DFT results

crystal, system, theory, remark, result
monoclinic hafnium oxide, "Sn-O pair (Sn_Hf–O_i), charge -2, atom: Hf with 8 O at 2.05 to 2.37 Å, 2.1 Å from the defect", HSE06 ΔSCF on r²SCAN geometries, "such values missed their lab check, which had only other elements; the frozen core may make Hf's shifts 10 to 20% too large", Hf 4f core-level binding energy shift from the defect-free crystal -0.66 eV
amorphous HfO2 between TiN(001) electrodes with 5.2 more O per nm², Hf atom (bonded to 6 O at 2.03 to 2.38 Å and 1 Cl at 2.64 Å; bonded to the added Cl; 3.5 Å into the amorphous HfO2 from the electrode's outer plane) at interstitial Cl (2.3 Å into the amorphous HfO2 from the electrode's outer plane) in a stack, r²SCAN ΔSCF, "atoms' shifts narrowly missed their lab check; one small model of the interface; the stack has a lower, rebuilt form; includes a wider rearrangement of the stack; the frozen core made Hf's shifts 21% too large in test molecules", Hf 4f core-level shift relative to the same atom in the defect-free structure -0.35 eV
interface model of monoclinic HfO2(001) on a-SiO2, Hf atom (bonded to 7 O at 2.04 to 2.43 Å; 2.5 Å from the defect's centre; 0.7 Å into the monoclinic HfO2 from the interface) at interstitial H (charge +1; 0.4 Å into the amorphous SiO2 from the interface) in a stack, PBEsol ΔSCF on HSE06 geometries, atoms' shifts narrowly missed their lab check; one small model of the interface; the frozen core made Hf's shifts 21% too large in test molecules, Hf 4f core-level shift relative to the same atom in the defect-free structure 0.68 eV; initial-state contribution to the Hf 4f core-level shift relative to the same atom without the defect 0.69 eV; final-state (screening) contribution to the Hf 4f binding energy shift relative to the same atom in the defect-free structure -0.01 eV